Calculated properties

| compound | space group | case | method | remark | result |
|---|---|---|---|---|---|
| C2 Pb3 Si1 | - | neutral Si-on-Pb antisite (next to 1 Si) in a sheet, 24 atoms per supercell | PBEsol | - | density of states N(E) averaged over approximately EF ± 0.4 eV 0.326 states/eV per atom |
| δ-ZrH2 | Fm-3m | - | TPSS | - | density of states N(E) averaged over approximately EF ± 0.4 eV 0.378 states/eV per atom |
| Cu4 Na1 O1 S3 | P3m1, trigonal | - | PBEsol | - | density of states N(E) averaged over approximately EF ± 0.4 eV 0.293 states/eV per atom |
| Na3W5 intermetallic | R32, rhombohedral | - | PBE | - | density of states N(E) averaged over approximately EF ± 0.4 eV 0.904 states/eV per atom |
| (010)-oriented MnP-type nickel monogermanide surface | - | film thickness 7.0 Å | PBE | - | density of states N(E) averaged over approximately EF ± 0.4 eV 0.549 states/eV per atom |
| niobium vanadium carbide (Nb4V2C3) | C2/m, monoclinic | - | PBE | - | density of states N(E) averaged over approximately EF ± 0.4 eV 0.597 states/eV per atom |
| ZrSe3 (zirconium triselenide) | P21/m, monoclinic | La replacing Zr, dopant: La, 25% | rev-vdW-DF2 | - | density of states N(E) averaged over approximately EF ± 0.4 eV 0.374 states/eV per atom |
| C1 N3 Nb3 Ta1 | Pmm2, orthorhombic | - | PBEsol | - | density of states N(E) averaged over approximately EF ± 0.4 eV 0.339 states/eV per atom; polycrystalline shear modulus in the Voigt-Reuss-Hill approximation 206.8 GPa; VRH-averaged elastic modulus E 512.9 GPa |
| SrMg3 intermetallic | P63/mmc, hexagonal | - | LDA | doubtful | density of states N(E) averaged over approximately EF ± 0.4 eV 0.652 states/eV per atom |
| Hf4AlN3 | P63/mmc | C substituting for N (site 1 of 2), 16.7% C | PBEsol | - | density of states N(E) averaged over approximately EF ± 0.4 eV 0.245 states/eV per atom |
| Ti2WMoAl12 intermetallic | I4/mmm, tetragonal | neutral Mo-on-Ti antisite, 32 atoms per supercell | PBE | - | density of states N(E) averaged over approximately EF ± 0.4 eV 0.332 states/eV per atom |
| tin germanide (SnGe2) | P3m1, trigonal | neutral F interstitial, 24 atoms per supercell | PBEsol | - | density of states N(E) averaged over approximately EF ± 0.4 eV 0.136 states/eV per atom |